Computed values

LDA run on wurtzite GaN with Mg on 4.17% of the cation sites and Ge on 4.17% of the cation sites, stress-free, one quasi-random Ga44Mg2Ge2N48 cell (remark: not checked against measurements) finished: electromechanical coupling kt² = 1.8 %
r2SCAN+rVV10 run on magnesium- and zirconium-codoped wurtzite AlN, with 8.33% and 8.33% of cation sites occupied, respectively, (0001) film, equibiaxial strain +2%, one SQS realization, cell contents Al40Mg4Zr4N48 (remark: this method missed its lab check) finished: electromechanical coupling kt² = 18.6 %